At the r2SCAN meta-GGA level, the (211) surface of Zn5I2O12 (Pn-3) (remark: may be polar) shows an E_surf of 1.12 J m⁻².